DFT results

Zirconium on the tantalum site in Ta2NbB6 (space group P-31m) (site fraction 1/6) was studied in DFT-r2SCAN, where its substitutional energy equals -1.12 eV. AuAg5Zn6(100) surface (space group C2/m) (film thickness 20.3 Å) was studied in DFT-PBEsol (remark: doubtful: the k-mesh, or the interpolation on it, may be too coarse), where its electron work function equals 4.73 eV.